Computed values

Q: What does r²SCAN+U+rVV10 give for monoclinic PtCuCl5 [C2/c]?
A: The formation energy from the elements is -0.58 eV per atom.

Task: estimate the r²SCAN result for trigonal GaSrAtO6 [P-31c].
Answer: formation energy from the elements -1.45 eV per atom

Q: What does r²SCAN give for triclinic TcLiNa3O5 [P-1]?
A: The formation energy from the elements is -1.83 eV per atom.

Task: estimate the r²SCAN result for orthorhombic Al4Tb [Imma].
Answer: formation energy from the elements -0.38 eV per atom

Task: estimate the r²SCAN result for orthorhombic AlFe2Zr2 [Cmmm].
Answer: formation energy from the elements -0.17 eV per atom

Task: estimate the r²SCAN+U result for monoclinic VZnLa2O6 [P21/c].
Answer: formation energy from the elements -3.07 eV per atom

Task: estimate the r²SCAN result for MnRhAu2 [I-4m2].
Answer: formation energy from the elements -0.19 eV per atom

Task: estimate the r²SCAN+rVV10 result for trigonal HgAg2Rb3Cl9 [P-3m1].
Answer: formation energy from the elements -1.38 eV per atom

Q: What does r²SCAN give for monoclinic V2NpRbO8 [C2/m]?
A: The formation energy from the elements is -2.75 eV per atom.

Task: estimate the r²SCAN result for LaNi2Ag3 [P6/mmm].
Answer: formation energy from the elements -0.06 eV per atom

Q: What does r²SCAN+rVV10 give for K3Ce3SnSe8 [R-3m]?
A: The formation energy from the elements is -1.67 eV per atom.

Q: What does r²SCAN give for monoclinic TcGaSrO5 [C2/c]?
A: The formation energy from the elements is -2.21 eV per atom.